## HfSiO4 in I41/amd, Ta on Si's site
DD-RSH-CAM results
remark: a further charge may be stable; this method missed its lab check
highest thermodynamically stable charge state: 1 e

## ordered Ga0.5Al0.5Sb in P-4m2, Cu-on-Al substitution, ordered phase of the alloy
r2SCAN+rVV10 with HSE06 band edges results
remark: a charge may not be stable; this method missed its lab check
highest thermodynamically stable charge state: 0.00 e

## ordered AlSb0.125As0.875 in F-43m, Au interstitial, ordered phase of the alloy
HSE06 results
remark: a lower state may be missing; a further charge may be stable; this method missed its lab check
highest thermodynamically stable charge state: 1 e
minimum stable charge q_min: -1 e

## ZrSiO4 in I41/amd, B-on-Si substitution
DD-RSH-CAM results
remark: the carriers may be the host's own; a charge may not be stable; a further charge may be stable; this method missed its lab check
highest thermodynamically stable charge state: 2 e

## yttrium aluminum nitride YAl3N4 in Cm, Ag-on-Al substitution, ordered compound, not a random alloy, Wyckoff site 2a, 4 × N at d_avg = 1.96 Å
r2SCAN with HSE06 band edges results
remark: a charge may not be stable; the carriers may be the host's own; a further charge may be stable
highest thermodynamically stable charge state: 4 e

## tetragonal PbTiO3 in P4mm, Br on O's site, on the 1b site with 1 Ti neighbours at a mean 1.76 Å
r2SCAN with HSE06 band edges results
remark: a further charge may be stable; this method missed its lab check
highest thermodynamically stable charge state: 1 e
minimum stable charge q_min: 0.00 e

## tetragonal BaTiO3, Rh-on-Ba substitution
DD-RSH-CAM results
remark: the perfect host is probably unstable at 0 K; a further charge may be stable
highest thermodynamically stable charge state: 3 e
minimum stable charge q_min: -1 e

## ordered In0.25Al0.75P in P-43m, Ir-on-In substitution, ordered phase of the alloy
HSE06 results
highest thermodynamically stable charge state: 2 e